Bi$_{\mathrm{Si}}$ in β-Si$_{3}$N$_{4}$ (in its lowest form at each charge) was studied in r2SCAN (remark: not checked against measurements), where its transition level above valence band (+1/-1) equals 1.27 eV, its pressure coefficient of the transition level's height above the valence band (+1/-1) equals -9 meV/GPa and its pressure coefficient of the transition level's depth below the conduction band (+1/-1) equals 23 meV/GPa. Within transition-state theory on rev-vdW-DF2//r2SCAN+rVV10, the reaction Ru(tmm)(CO)3 → C7H5O3Ru* + H* (by C-H scission; Ru(tmm)(CO)3 = tricarbonyl(trimethylenemethane)ruthenium) at a full inhibitor layer of methanethiol (bound by MeSH → CH3S* + ½ H2; 6.3 per nm²) on bare ruthenium(0001) (1.57 nm² cell, gas at 10 Pa) (remark: not checked against measurements; an unconfirmed saddle; the inhibitors move aside, over an unknown barrier; with estimated vibrations) is found to have a log10 of the rate constant of the reaction from the adsorbed state in s⁻¹ (250 °C) of -7.9.